fluorinated MgO(111) with 13.1 bridging fluorine atoms per nm², after uptake of 2.2 HF per nm², 0.92 nm^2 surface supercell by r2SCAN+rVV10 (remark: from a provisional projection) → mean F-H ICOHP (added F bonded to 1 H) -9.34 eV, mean F-H bond order ICOBI (added F bonded to 1 H) 0.66